Simulation summary

When monoclinic RbBiBr₄ (rubidium bismuth bromide) (C2/c) is calculated with r²SCAN+rVV10, the average Bader charge of Rb is 0.86 e, the average Bader charge of Bi is 1.52 e and the average Bader charge of Br is -0.60 e.

We ran DFT (r2SCAN) on hexagonal InSn₃ intermetallic (P6̄m2) and found that its average Bader charge of In is 0.07 e and its average Bader charge of Sn is -0.02 e.

When Ni5AlP2 (Immm) is calculated with DFT (r2SCAN), the average Bader charge of Ni is -0.22 e, the average Bader charge of Al is 1.70 e and the average Bader charge of P is -0.29 e.

When triclinic C₁₆H₃₀N₄O₂S₂ (P1̄) is calculated with r²SCAN+rVV10, the average Bader charge of C is 0.35 e, the average Bader charge of H is 0.06 e, the average Bader charge of O is -1.26 e, the average Bader charge of N is -1.28 e and the average Bader charge of S is 0.03 e.

When triclinic C₆H₁₅ClN₂S (P1̄) is calculated with r²SCAN+rVV10, the average Bader charge of C is 0.22 e, the average Bader charge of H is 0.13 e, the average Bader charge of N is -1.21 e, the average Bader charge of S is -0.10 e and the average Bader charge of Cl is -0.76 e.

We ran r²SCAN+rVV10 on monoclinic La₄IrTeS₂ (P2/m) and found that its average Bader charge of La is 1.57 e, its average Bader charge of Ir is -2.00 e, its average Bader charge of Te is -1.33 e and its average Bader charge of S is -1.47 e.

We ran DFT (r2SCAN) on GdNbO4 (C2/c) and found that its average Bader charge of Gd is 2.24 e, its average Bader charge of Nb is 2.79 e and its average Bader charge of O is -1.26 e.

When orthorhombic Sr₂Pt₆GeP (Pmmn) is calculated with DFT (r2SCAN), the average Bader charge of Sr is 1.46 e, the average Bader charge of Pt is -0.58 e, the average Bader charge of Ge is 0.44 e and the average Bader charge of P is 0.12 e.

We ran r²SCAN+U+rVV10 on RbFe2SnBr8 (P1) and found that its average Bader charge of Rb is 0.87 e, its average Bader charge of Fe is 1.31 e, its average Bader charge of Sn is 1.21 e and its average Bader charge of Br is -0.59 e.

We ran DFT (r2SCAN) on monoclinic Pd₂PtAu₈ intermetallic (C2/m) and found that its average Bader charge of Pd is 0.08 e, its average Bader charge of Pt is -0.10 e and its average Bader charge of Au is -0.01 e.

When orthorhombic Ca₃Mg₃In₈ intermetallic (Immm) is calculated with DFT (r2SCAN), the average Bader charge of Ca is 1.37 e, the average Bader charge of Mg is 1.16 e and the average Bader charge of In is -0.95 e.

We ran DFT (r2SCAN) on orthorhombic BaCrN₂ (barium chromium nitride) (Cmce) and found that its average Bader charge of Ba is 1.43 e, its average Bader charge of Cr is 1.53 e and its average Bader charge of N is -1.48 e.

We ran DFT (r2SCAN) on orthorhombic Sc₄NbN₅ (scandium niobium nitride) (Immm) and found that its average Bader charge of Sc is 1.84 e, its average Bader charge of Nb is 1.98 e and its average Bader charge of N is -1.87 e.

We ran DFT (r2SCAN) on Y2Rh5Zn2Ga (P4/mbm) and found that its average Bader charge of Y is 1.72 e, its average Bader charge of Rh is -0.80 e, its average Bader charge of Zn is 0.07 e and its average Bader charge of Ga is 0.41 e.

We ran r²SCAN+U on monoclinic Li₂CoBr₄ (lithium cobalt bromide) (P2/m) and found that its average Bader charge of Li is 0.91 e, its average Bader charge of Co is 1.14 e and its average Bader charge of Br is -0.74 e.

When Ca2SnS3 (Immm) is calculated with DFT (r2SCAN), the average Bader charge of Ca is 1.52 e, the average Bader charge of Sn is 1.06 e and the average Bader charge of S is -1.37 e.

When tetragonal HfCuGa₅ intermetallic (P4/mmm) is calculated with DFT (r2SCAN), the average Bader charge of Hf is 1.36 e, the average Bader charge of Cu is -0.30 e and the average Bader charge of Ga is -0.21 e.

We ran r²SCAN+rVV10 on rhombohedral (S₈)₃(AsI₃) (R3m) and found that its average Bader charge of As is 0.55 e, its average Bader charge of S is 0.00 e and its average Bader charge of I is -0.16 e.

When tetragonal LaIrAl₃ intermetallic (I4mm) is calculated with DFT (r2SCAN), the average Bader charge of La is 1.50 e, the average Bader charge of Ir is -3.71 e and the average Bader charge of Al is 0.74 e.

When Cs3PbHg2Cl9 (P-3m1) is calculated with r²SCAN+rVV10, the average Bader charge of Cs is 0.89 e, the average Bader charge of Pb is 1.32 e, the average Bader charge of Hg is 0.95 e and the average Bader charge of Cl is -0.65 e.

When monoclinic C₆H₄Cl₂O₂S (P2₁/c) is calculated with r²SCAN+rVV10, the average Bader charge of C is 0.33 e, the average Bader charge of H is 0.08 e, the average Bader charge of O is -1.14 e, the average Bader charge of S is 0.37 e and the average Bader charge of Cl is -0.20 e.

When monoclinic NaVO₂ (sodium vanadium oxide) (C2/m) is calculated with r²SCAN+U, the average Bader charge of Na is 0.86 e, the average Bader charge of V is 1.90 e and the average Bader charge of O is -1.38 e.

When cubic Zr₄Rh₂N (zirconium rhodium nitride) (Fd3̄m) is calculated with DFT (r2SCAN), the average Bader charge of Zr is 1.50 e, the average Bader charge of Rh is -2.05 e and the average Bader charge of N is -1.90 e.

We ran DFT (r2SCAN) on Nb2Ni3B2 (Cmmm) and found that its average Bader charge of Nb is 1.37 e, its average Bader charge of Ni is -0.30 e and its average Bader charge of B is -0.92 e.

When tetragonal NbPt₆Zn intermetallic (P4/mmm) is calculated with DFT (r2SCAN), the average Bader charge of Nb is 1.76 e, the average Bader charge of Pt is -0.42 e and the average Bader charge of Zn is 0.76 e.

We ran r²SCAN+rVV10 on orthorhombic NiVTe₅ (nickel vanadium telluride) (Cmcm) and found that its average Bader charge of Ni is 0.01 e, its average Bader charge of V is 1.13 e and its average Bader charge of Te is -0.23 e.

When monoclinic Ba₆Pd₅O₁₅ (barium palladium oxide) (C2) is calculated with DFT (r2SCAN), the average Bader charge of Ba is 1.61 e, the average Bader charge of Pd is 1.26 e and the average Bader charge of O is -1.06 e.

We ran r²SCAN+rVV10 on monoclinic Na₂Mn₂USe₆ (sodium manganese uranium selenide) (C2/m) and found that its average Bader charge of Na is 0.85 e, its average Bader charge of Mn is 1.20 e, its average Bader charge of U is 1.99 e and its average Bader charge of Se is -1.01 e.

When tetragonal ordered Hg₀.₅Zn₀.₅Te (P4̄m2) is calculated with r²SCAN+rVV10, the average Bader charge of Hg is 0.16 e, the average Bader charge of Zn is 0.60 e and the average Bader charge of Te is -0.38 e.

We ran r²SCAN+rVV10 on monoclinic Cs₂CeCl₄F₂ (C2/m) and found that its average Bader charge of Cs is 0.89 e, its average Bader charge of Ce is 2.37 e, its average Bader charge of Cl is -0.69 e and its average Bader charge of F is -0.70 e.

We ran r²SCAN+U on orthorhombic LaMn₂CmO₆ (Pmc2₁) and found that its average Bader charge of La is 2.15 e, its average Bader charge of Mn is 1.80 e, its average QTAIM charge on Cm is 2.13 e and its average Bader charge of O is -1.31 e.

When C13H6F5NO2 (P-1) is calculated with r²SCAN+rVV10, the average Bader charge of C is 0.43 e, the average Bader charge of H is 0.26 e, the average Bader charge of O is -1.21 e, the average Bader charge of N is -1.33 e and the average Bader charge of F is -0.67 e.